Formula, Space group, Case, Method, Remark, Result, measured
Ni₂As, "Fm3̄m, cubic", "gallium at the arsenic position, 12.5% Ga doping", r2SCAN, -, DOS within ~0.4 eV of E_F 0.763 states/eV per atom, -
Ta₇Mo, "P4/mmm, tetragonal", "hafnium at the molybdenum position, 1-in-4 replacement", PBEsol, -, DOS within ~0.4 eV of E_F 1.213 states/eV per atom, -
D022 niobium trialuminide, -, "zirconium at the aluminum position (site 1 of 2), 1-in-27 replacement", MS-B86bl, -, DOS within ~0.4 eV of E_F 0.200 states/eV per atom, -
Y₂Zn₄GaAl₃, "P4̄m2, tetragonal", -, r2SCAN+SOC, -, DOS within ~0.4 eV of E_F 0.226 states/eV per atom, -
Ca₂Cu₃Ga, "P6₃/mmc, hexagonal", -, r2SCAN+D3(BJ), -, DOS within ~0.4 eV of E_F 0.425 states/eV per atom, -
LaPd₃In₂, "P6₃/mmc, hexagonal", -, HSE06, -, DOS within ~0.4 eV of E_F 0.425 states/eV per atom; modulus of rigidity (Hill average) 32.59 GPa; Young's modulus E in the Hill approximation 87.93 GPa; C11 156.8 GPa; C12 86.08 GPa; C13 70.49 GPa, -
Ti₅Rh₃, "Im3̄m, cubic", "neutral rhodium monovacancy, simulation box of 32 atoms", HSEsol, -, DOS within ~0.4 eV of E_F 0.824 states/eV per atom, -
LuRhSn, P31m, "Pt substituting for Rh (next to 6 Lu and 3 Sn), 1 in 9", HSE06, -, DOS within ~0.4 eV of E_F 0.386 states/eV per atom, -
TaMo₃S₄Se₄, "Pm, monoclinic", -, rev-vdW-DF2, -, DOS within ~0.4 eV of E_F 0.309 states/eV per atom, -
NbVB, "I4/mmm, tetragonal", "neutral interstitial nitrogen, simulation box of 30 atoms", vdW-DF3-opt1, -, DOS within ~0.4 eV of E_F 0.414 states/eV per atom, -
TaVAl6, P4/mmm, "Zr substituting for Ta, 1 in 4", PBEsol, -, DOS within ~0.4 eV of E_F 0.278 states/eV per atom, -
HfFeCo₄, "F4̄3m, cubic", "gold at the cobalt position, 1-in-16 replacement", HSE03, "doubtful: the cells may be in different spin or electronic states, so their differences needn't come from the stated change", DOS within ~0.4 eV of E_F 0.427 states/eV per atom; degree of spin polarisation around E_F -18.27 %; net spin magnetisation per cell 38.02 μ_B, -
La₄Rh, "I4₁/amd, tetragonal", "strontium at the lanthanum position, 1-in-24 replacement", r2SCAN+SOC, -, DOS within ~0.4 eV of E_F 1.153 states/eV per atom, -
Ta6Co7, R-3m, -, HSE06, -, DOS within ~0.4 eV of E_F 0.597 states/eV per atom, -
NbMo₅PtAg, "Pmm2, orthorhombic", "indium at the silver position, 1-in-4 replacement", r2SCAN, -, DOS within ~0.4 eV of E_F 0.945 states/eV per atom, -
MgCu₂In, "P6₃/mmc, hexagonal", "neutral magnesium-on-copper antisite, simulation box of 32 atoms", PBEsol, -, DOS within ~0.4 eV of E_F 0.281 states/eV per atom, -
hexagonal Mn₃Ga, -, -, HSE06, not the ground state, DOS within ~0.4 eV of E_F 0.460 states/eV per atom; degree of spin polarisation around E_F -47.12 %; largest on-site spin moment 4.361 μ_B, "ordered moment 2.4 μB (D0_19, for Mn)"
In₂TeSe, "R3̄m, rhombohedral", -, optB88-vdW, -, DOS within ~0.4 eV of E_F 0.482 states/eV per atom, -
TiWRu₃Co₃, "P4̄m2, tetragonal", "zirconium at the titanium position, 1-in-4 replacement", OFR2, -, DOS within ~0.4 eV of E_F 1.103 states/eV per atom, -
Ru₂Al₃, "I4/mmm, tetragonal", "silver at the ruthenium position, 1-in-10 replacement", r2SCAN+rVV10, -, DOS within ~0.4 eV of E_F 0.226 states/eV per atom, -
NiCo₂Te₄, "I4₁/amd, tetragonal", "neutral nickel self-interstitial, simulation box of 28 atoms", r2SCAN, -, DOS within ~0.4 eV of E_F 0.398 states/eV per atom, -
CrCo₂GaC, "P4/mmm, tetragonal", -, r2SCAN, -, DOS within ~0.4 eV of E_F 0.559 states/eV per atom; degree of spin polarisation around E_F -30.43 %; largest on-site spin moment 1.725 μ_B, -
YNi₂Ga, "P6₃/mmc, hexagonal", "neutral interstitial carbon, simulation box of 32 atoms", r2SCAN, -, DOS within ~0.4 eV of E_F 0.580 states/eV per atom, -
A15 trimolybdenum silicide, -, "indium at the silicon position, 12.5% In doping", LDA, -, DOS within ~0.4 eV of E_F 0.490 states/eV per atom, -